DFT results

zirconium tungsten oxide (ZrW<sub>3</sub>O<sub>8</sub>) in P1, no. 1 by HSE06 (remark: doubtful: it includes the strain energy of another functional's geometry) => enthalpy of formation -2.00 eV atom⁻¹
Zn3PdAg in C2/c by r2SCAN => volume per atom 14.7 Å³/atom
magnesium cadmium telluride (MgCdTe<sub>2</sub>) in P-4m2, no. 115, ε<sub>biax</sub> = -1.5% in the (001) plane by r2SCAN (remark: without LO-TO splitting) => top zone-centre optical mode 264 1/cm
InAl2GaAsSb3 in Pm by r2SCAN => a 7.519 Å, lattice constant b 4.333 Å, length of lattice vector c 7.530 Å, D<sub>calc</sub> 4.871 g/cc, average distance from each atom to its closest neighbor 2.592 Å, β angle of the conventional unit cell 109.4 deg
FrSr2F5 in I4/mmm by HSE06 (remark: without LO-TO splitting) => top zone-centre optical mode 342 1/cm
Cd1 Hg4 Se1 Te4 in R3m, no. 160 by PBEsol => computed energy band gap 0.00 eV
Y-Sc-Zn compound Y<sub>2</sub>ScZn in P4mm, no. 99 by PBEsol => bulk elastic modulus 53 GPa
Ge2 Mg1 P4 Zn1 in I-4, no. 82 by r2SCAN => direction-averaged hole mass m<sub>h</sub> (harmonic mean) 0.265 m₀
Al3 Cu1 Si2 Y3 in P-62m, no. 189 by PET-OMAD-S (machine-learned potential) => C<sub>44</sub> 78.68 GPa, Voigt-Reuss-Hill Poisson ratio ν<sub>VRH</sub> 0.240, speed of sound (longitudinal, polycrystalline) 5.886 km s⁻¹, transverse sound velocity v<sub>t</sub> of the polycrystalline aggregate 3.444 km s⁻¹, elastic-constant Debye temperature T<sub>D</sub> 428.8 K
magnesium cadmium mercury selenide (Mg<sub>2</sub>Cd<sub>3</sub>HgSe<sub>6</sub>) in P3m1, no. 156 by r2SCAN => volume per atom 28.1 Å³/atom
Au2 S4 Si1 Zn1 in I-42m, no. 121 by PET-OMAD-S (machine-learned potential) (remark: without LO-TO splitting) => top zone-centre optical mode 472 1/cm
SnPb3Te4 in Pm-3m by rVV10+SOC => G<sub>VRH</sub> 22.42 GPa, Young's modulus (Voigt–Reuss–Hill average) 56.63 GPa, highest Γ-point phonon frequency of the simulation cell 78.63 1/cm, E<sub>mix</sub> (ref. PbTe and SnTe, both Fm-3m) 1.252 meV/atom, Voigt-Reuss-Hill Poisson ratio ν<sub>VRH</sub> 0.263, speed of sound (longitudinal, polycrystalline) 3.077 km s⁻¹
Ag2 Ge1 S2 Te1 in Cmc2<sub>1</sub>, no. 36 by PBEsol => electron effective mass m* 0.06 m₀
Ru-Pd compound Ru<sub>7</sub>Pd in Im-3m, no. 229, same cell size and shape as Fe<sub>7</sub>Pd by PBEsol+DMFT => computed energy band gap 0.00 eV
WPd2Ag in P4/mmm, +1.5% biaxial strain in the (001) plane by PBEsol => volume per atom 15.4 Å³/atom
titanium silver nickel boride (Ti<sub>2</sub>Ag<sub>4</sub>Ni<sub>2</sub>B) in I4/mmm, no. 139 by rMS-RPBEl => electronic density of states near the Fermi level (within about 0.2 eV) 0.775 states/eV per atom, degree of spin polarisation around E<sub>F</sub> 46.14 %, maximum local spin moment 1.301 μ_B